First-principles data

When gaseous Pt(SiHCl2)Cl(CO)2 is calculated with ωB97X-D3(BJ), the electric dipole moment is 4.54 D. We ran scalar-relativistic r2SCAN on a free pair of neutral rubidium and strontium atoms (positive sign corresponds to δ+ on Sr, lowest electronic state obtained) and found that its dipole moment μ at an interatomic distance of 0.3 Å is -0.62 D, its dipole moment μ at an interatomic distance of 0.35 Å is 0.03 D, its dipole moment μ at an interatomic distance of 0.4 Å is 0.14 D, its dipole moment μ at an interatomic distance of 0.45 Å is 0.06 D, its dipole moment μ at an interatomic distance of 0.5 Å is -0.23 D and its dipole moment μ at an interatomic distance of 0.6 Å is -0.44 D. We ran scalar-relativistic r2SCAN on a free pair of neutral zinc and rhenium atoms (positive sign corresponds to δ+ on Re, lowest electronic state obtained) and found that its dipole moment μ at an interatomic distance of 0.35 Å is -0.64 D, its dipole moment μ at an interatomic distance of 0.4 Å is 0.95 D, its dipole moment μ at an interatomic distance of 0.45 Å is 2.12 D, its dipole moment μ at an interatomic distance of 0.5 Å is 3.43 D, its dipole moment μ at an interatomic distance of 0.6 Å is 4.57 D and its dipole moment μ at an interatomic distance of 0.7 Å is 4.02 D. We ran ωB97M-V without VV10//ωB97X-D3(BJ) on gaseous WCl2Br (name: bromodichlorotungsten) and found that its electric dipole moment is 0.13 D. When a free pair of neutral sodium and palladium atoms (positive sign corresponds to δ+ on Pd, lowest electronic state obtained) is calculated with scalar-relativistic r2SCAN, the dipole moment μ at an interatomic distance of 0.5 Å is 2.37 D, the dipole moment μ at an interatomic distance of 0.6 Å is 0.44 D, the dipole moment μ at an interatomic distance of 0.7 Å is -1.06 D, the dipole moment μ at an interatomic distance of 0.8 Å is -1.41 D, the dipole moment μ at an interatomic distance of 0.9 Å is -1.31 D and the dipole moment μ at an interatomic distance of 1 Å is 2.70 D. We ran PBE0-D3(BJ) on gaseous SbMe2(OEt) and found that its molecular dipole moment is 0.98 D, its HOMO level is -6.61 eV, its calculated HOMO–LUMO gap is 6.09 eV, its ZPVE is 373.3 kJ/mol, its S⦵(298 K) is 419 J/(mol K) and its strongest IR band position (harmonic) is 1139 cm^-1. We ran rev-vdW-DF2 on gaseous Al2(C8H20N3)H5 (C8H20N3 has SMILES CN(C)CC[N-]CCN(C)C) (from the crystal with space group P212121, 4 formula units per primitive cell) and found that its electric dipole moment is 5.38 D and its average length of the Al–N bonds is 2.104 Å. When gaseous Al(C12H28NSi2)2(Me) (C12H28NSi2 has SMILES CC(C)(C)C(=C[Si](C)(C)C)[N-][Si](C)(C)C) (from the crystal with space group P21/c, 4 formula units per primitive cell) is calculated with rev-vdW-DF2, the electric dipole moment is 3.17 D, the average length of the Al–N bonds is 1.928 Å and the average length of the Al–C bonds is 2.138 Å. When gaseous W(NH2NH)F5 is calculated with ωB97X-D3(BJ), the electric dipole moment is 6.74 D. When gaseous BCl3(py) (py: pyridine) is calculated with PBE0-D3(BJ), the molecular dipole moment is 8.55 D, the HOMO level is -7.74 eV, the calculated HOMO–LUMO gap is 5.09 eV, the ZPVE is 263.3 kJ/mol, the S⦵(298 K) is 405 J/(mol K) and the strongest IR band position (harmonic) is 760 cm^-1. We ran ωB97M-V without VV10//ωB97X-D3(BJ) on gaseous BCl2(acac) (name: (acetylacetonato)dichloroborane) and found that its electric dipole moment is 7.58 D. We ran ωB97M-V without VV10//ωB97X-D3(BJ) on gaseous AlMe2(OH) (name: hydroxodimethylaluminium) and found that its electric dipole moment is 1.30 D. We ran PBE0-D3(BJ) on gaseous [B(nPr)3]2 and found that its molecular dipole moment is 0.00 D, its HOMO level is -7.88 eV, its calculated HOMO–LUMO gap is 7.60 eV, its ZPVE is 1498.3 kJ/mol, its S⦵(298 K) is 786 J/(mol K) and its strongest IR band position (harmonic) is 3111 cm^-1. When gaseous Cu(tfac)2 (from the crystal with space group P-1, 1 formula unit per primitive cell) is calculated with rev-vdW-DF2, the electric dipole moment is 0.00 D, the lowest normal-mode frequency (harmonic) is 8 cm^-1 and the average length of the Cu–O bonds is 1.926 Å. When an isolated pair of neutral P and Te atoms (lowest electronic state found, positive if the Te end is positive) is calculated with scalar-relativistic r2SCAN, the dipole moment μ at an interatomic distance of 0.6 Å is -0.64 D, the dipole moment μ at an interatomic distance of 0.7 Å is 1.79 D, the dipole moment μ at an interatomic distance of 0.8 Å is 2.50 D, the dipole moment μ at an interatomic distance of 0.9 Å is 2.32 D, the dipole moment μ at an interatomic distance of 1 Å is 1.90 D and the dipole moment μ at an interatomic distance of 1.1 Å is 1.47 D. When gaseous LaCp2(OSiMe3) is calculated with PBE0-D3(BJ), the molecular dipole moment is 0.40 D, the HOMO level is -6.48 eV, the calculated HOMO–LUMO gap is 5.13 eV, the ZPVE is 737.1 kJ/mol, the S⦵(298 K) is 636 J/(mol K) and the strongest IR band position (harmonic) is 957 cm^-1. When a free pair of neutral rubidium and barium atoms (positive sign corresponds to δ+ on Ba, lowest electronic state obtained) is calculated with scalar-relativistic r2SCAN, the dipole moment μ at an interatomic distance of 2.4 Å is -1.50 D, the dipole moment μ at an interatomic distance of 2.6 Å is -1.77 D, the dipole moment μ at an interatomic distance of 2.8 Å is -2.12 D, the dipole moment μ at an interatomic distance of 3 Å is -2.46 D, the dipole moment μ at an interatomic distance of 3.25 Å is -2.89 D and the dipole moment μ at an interatomic distance of 3.5 Å is -3.29 D. We ran rev-vdW-DF2 on gaseous Zr2(C6H18N4Si)2(NMe2)4 (C6H18N4Si has SMILES CN(C)[Si]([N-2])(N(C)C)N(C)C) (from the crystal with space group C2/c, 2 formula units per primitive cell) and found that its electric dipole moment is 0.00 D, its lowest normal-mode frequency (harmonic) is 13 cm^-1, its average length of the Zr–N bonds is 2.192 Å and its mean bridged Zr-Zr distance is 3.197 Å. We ran ωB97M-V without VV10//ωB97X-D3(BJ) on gaseous BCl2(OPh) (name: dichloro(phenoxy)borane) and found that its electric dipole moment is 2.23 D. We ran rev-vdW-DF2 on gaseous Al2(tmeda)(Me)6 (from the crystal with space group P21/c, 2 formula units per primitive cell) and found that its electric dipole moment is 0.99 D, its lowest normal-mode frequency (harmonic) is 10 cm^-1, its average length of the Al–C bonds is 1.990 Å and its average length of the Al–N bonds is 2.120 Å. When gaseous MgCl(NCO) (name: chloro(isocyanato)magnesium) is calculated with ωB97M-V without VV10//ωB97X-D3(BJ), the electric dipole moment is 1.38 D. When gaseous ZrCl3(OPh) (name: trichloro(phenoxo)zirconium) is calculated with ωB97M-V without VV10//ωB97X-D3(BJ), the electric dipole moment is 2.81 D. We ran PBE0-D3(BJ) on gaseous Ir(guan)3 (guan: N,N'-diisopropyl-2-dimethylamidoguanidinato) and found that its molecular dipole moment is 0.16 D, its HOMO level is -4.46 eV, its calculated HOMO–LUMO gap is 4.23 eV, its ZPVE is 2294.1 kJ/mol, its S⦵(298 K) is 1065 J/(mol K) and its strongest IR band position (harmonic) is 1576 cm^-1. When gaseous In2(C6H14NO)2(Me)4 (C6H14NO has SMILES CNCC(C)(C)C[O-]) (from the crystal with space group P21/c, 2 formula units per primitive cell, hypothetical packing copied from the Al analogue) is calculated with rev-vdW-DF2, the electric dipole moment is 0.00 D, the average length of the In–O bonds is 2.237 Å, the average length of the In–C bonds is 2.176 Å and the average length of the In–N bonds is 2.563 Å.